Compound & Symmetry & Case & Theory & Remark & Result \\
\hline
diamond cubic silicon & - & hydrogen in an interstitial position next to carbon in an interstitial position, charge -1 & r2SCAN & such values missed their lab check; one k-point can split like atoms by about 0.3 eV; the frozen core may make Si's shifts 10 to 20% too large & initial-state ΔBE(Si 2p) vs. defect-free crystal (single atom at r = 2.0 Å from defect center) -0.03 eV; initial-state Si 2p ΔBE referenced to the defect-free host (1 atom, distance to defect center 2.1 Å, algebraic minimum over 2 nonequivalent sites at that distance) -0.72 eV; initial-state Si 2p core-level binding energy shift relative to the pristine crystal for an atom 2.1 Å from the defect center (higher value of 2 inequivalent site types at that distance) -0.21 eV; initial-state Si 2p core-level shift (CLS, binding-energy scale) from the perfect lattice for one atom in the shell 2.9 Å from the defect center, ranked 3rd of the shell's 3 site classes by decreasing value -0.59 eV; Si 2p BE(defective) − BE(pristine), initial state only, single atom, 2nd highest value of 3 kinds of site at 2.9 Å from the defect centre -0.40 eV; initial-state Si 2p ΔBE referenced to the defect-free host (1 atom, distance to defect center 2.9 Å, algebraic maximum over 3 nonequivalent sites at that distance) -0.33 eV \\
4H-silicon carbide & P63mc & oxygen in an interstitial position next to oxygen in an interstitial position, 4H polytype, charge -2 & r2SCAN & such values missed their lab check; the frozen core may make Si's shifts 10 to 20% too large & initial-state ΔBE(Si 2p) vs. defect-free crystal (single atom at r = 1.3 Å from defect center) -0.77 eV; initial-state ΔBE(Si 2p) vs. defect-free crystal (single atom at r = 2.1 Å from defect center) -0.82 eV; mean initial-state Si 2p binding energy shift of 2 atoms at 2.7 Å from the defect centre, relative to the pristine crystal -0.63 eV; mean initial-state Si 2p binding energy shift of 2 atoms at 2.8 Å from the defect centre, relative to the pristine crystal -0.83 eV; initial-state ΔBE(Si 2p) vs. defect-free crystal (single atom at r = 3.2 Å from defect center) -0.35 eV; initial-state ΔBE(Si 2p) vs. defect-free crystal (single atom at r = 3.9 Å from defect center) -0.86 eV \\